Compound & System & Method & Remark & log K$_{eq}$ at 25 °C \\
\hline
the aqueous equilibrium [B(OH)3] + C2H5NO2 ⇌ [B(C2H4NO2)(OH)2] + H2O & ligand, in any protonation state: glycinate & ωB97M-V/SMD//B3LYP-D4 with 12 explicit outer waters plus a DLPNO-CCSD(T) correction found without them & not checked against measurements, and ωB97M-V/SMD's mean absolute error on binding constants is 1.8 log units & -2.4 \\